{"compound": "hexagonal La2O3(0001) hydroxylated to 10.0 OH groups/nm²", "system": "surface O atom (bonded to 3 La, and to Al of the adsorbate; 0.3 Å below the adsorbate-free surface's top heavy atom) beside the adsorbed product of the step O-AlMeCl* + H2O → O-AlCl(OH)* + CH4 (earlier: AlMe2Cl monomer binds at O-H and loses Me as CH4), coverage 0.83 × 10¹⁴ cm⁻²", "method": "r2SCAN ΔSCF on r2SCAN+rVV10 geometries", "remark": "its lab check passed, but had no case like this; one of several forms of this termination; the surface is metastable, as it has a lower form; the substrate's O line converged slowly; the product may have lower forms", "initial-state term of ΔE_B(O 1s) relative to the substrate line [eV]": -0.01}